Formula; Space group; Functional; Result; measured
CuHgInTe3; P2_1; r²SCAN; "phonon mean free path at 50% cumulative lattice thermal conductivity at room temperature (BTE, r2SCAN) 61.6 nm; mean κ_lat at room temperature with no phonon–isotope scattering (r2SCAN phonon BTE) 1.18 W/(m K); 4ph share of heat-carrying phonon scattering at room temperature in r2SCAN 23 %"; -
NbB2; I4_1/amd; r²SCAN; bulk resistivity at room temperature 9.4 uOhm cm; NbB2 (P6/mmm): resistivity = 12 μΩ cm (293 K)